Computed values

Compound & Space group & Case & Functional & Remark & Result \\
\hline
monoclinic HfO2 & P21/c & Nb(Hf)–O(i) center, charge 0, spin 1/2, about C1 symmetry, nucleus: O with 3 Hf at 2.04 to 2.16 Å, 2.55 Å from the atom with the most spin & DD-PBE0 on HSE06 geometries & this charge is never the stable one & a_iso(¹⁷O) -7.24 MHz; electron–nuclear dipolar coupling constant T for ¹⁷O (A∥ = A_iso + 2T) -5.41 MHz; C_Q(¹⁷O) 0.93 MHz; N↑ − N↓ in the atom's Voronoi cell 0.029 electrons \\
the reaction Mo((CH3)3CN)2Cl2* → Mo((CH3)3CN)Cl2* + (CH3)3CN* on Mo(110) precovered with 2.3 (CH3)3CN per nm² & - & 1.75 nm² cell & harmonic transition-state theory on optB88-vdW//rev-vdW-DF2 & the same calculation in rev-vdW-DF2 missed its lab check on clean surfaces' barriers; it may split as it lands; the barrier may be too high, as the path starts above the reactants' lowest state; may be too fast, as any rise to the separated fragments isn't counted & log10 of the forward rate constant in s⁻¹ at 200 °C -5.2; log10 of the forward rate constant in s⁻¹ at 300 °C -2.1; log10 of the forward rate constant in s⁻¹ at 400 °C 0.0 \\
amorphous Ga-Zn mixed oxide with a molar Ga-to-Zn ratio of 5:1 & - & Ga atom (with a share of the trapped electrons; neighbours O at 1.84, 1.90 and 1.91 Å; nearest metal Ga at 2.44 Å; 4.29 Å from the defect) at interstitial H (charge -1; as a hydroxyl; nearest metals Ga at 2.2 Å, Zn at 2.5 Å, Ga at 2.5 Å, Ga at 2.7 Å and Ga at 3.1 Å) & r2SCAN & such values missed their lab check; a learned potential made the glass; metals trap two of the electrons; includes a lasting rearrangement of the glass & ⁷¹Ga C_Q -26.1 MHz; electric field gradient asymmetry parameter 0.05 \\
neutral aqueous hydrolysis of Zr(OH)3–OZr(OH)3 (a cluster mimicking ZrO2) at the Zr–O bond & - & 1 further explicit water, in pure water, hydrolysis & PBE0-D3(BJ)/SMD//B3LYP-D4 & this method missed its lab check; the change with temperature is unreliable; the metal has fewer neighbors than in many solids, so may react far more easily than its film; the metal may hold too few waters; ωB97M-V's barriers on metals are below measured ones; forms with a further bridge, which can be much lower, were left out & log10 of the per-bond transition state theory rate in s⁻¹ at 80 °C in pure H2O 6.0; log10 of the per-bond transition state theory rate in s⁻¹ at 160 °C in pure H2O 7.2 \\
single Co atom adsorbed on clean NiAl(110) & - & - & RPBE & the same calculation in r2SCAN+rVV10 missed its lab check on barriers & minimum activation energy for surface diffusion by hopping 0.435 eV \\
2H-WSe2 (space group P63/mmc) with Fe replacing 4.17% of the W atoms (6.7×10²⁰ cm⁻³) & - & bulk layered crystal, periodic array of neutral dopants, at the undoped r2SCAN+rVV10 lattice, site symmetry -6m2, no spin-orbit coupling & r²SCAN on r²SCAN+rVV10 geometries & not checked against measurements; another form is close in energy, and other methods may prefer it; one dopant per cell can't show mixed charge states & number of free carriers each dopant contributes to the host bands 0.00 \\
cubic AlMo3 & Pm-3n & point defect Cr(Mo) & r2SCAN & not checked against measurements & solution energy of Cr relative to bulk Cr and bulk Mo 0.75 eV \\
OH-terminated α-cristobalite SiO2(101) with 4.9 single Si-OH groups per nm² & - & band of the bend of CH bonded to two C and Hf (mixed with the C-C stretch of CH bonded to two C and Hf; the highest in wavenumber of 5 such; 2 modes per cell) at the reacting site before the step O-Hf(C5H5)(NMe2)2* → O-HfH(C5H5)(NMe2)* + MeN=CH2 (earlier: HfCp(NMe2)3 binds at O-H and loses NMe2 as HNMe2), 1.6 nm² cell & r²SCAN+rVV10 & - & relative weight of the specified vibration in the band 55 % \\